First-principles data

MnGe2 (I4/mcm, tetragonal); LDA; N(E) within ~0.4 eV of EF 0.763 states/eV per atom; spin polarization around the Fermi energy 15.60 %; largest single-site spin moment (m_max) 1.214 μB
Ta2CuO6 (Imm2, orthorhombic), (100) surface, t_film = 5.7 Å; HSEsol; IP 7.72 eV